DFT results

According to HSE06, the (100) surface plane of Hg4ZnS5 [I-4m2, #119] (film thickness 6.1 Å) has a calculated E_gap of 1.88 eV.
According to HSE06, the (010) surface plane of HfPdSi [P2_1/m, #11] (film thickness 3.9 Å) has a calculated E_gap of 0.49 eV.
According to HSEsol, HfNb2B4 [Immm, #71] has a calculated E_gap of 0.00 eV.
At the HSE12s level, the (110) surface plane of InP (film thickness 18.7 Å) shows a calculated E_gap of 1.69 eV. Experimentally, InP (F-43m) has a band gap of 1.3 eV (p-type).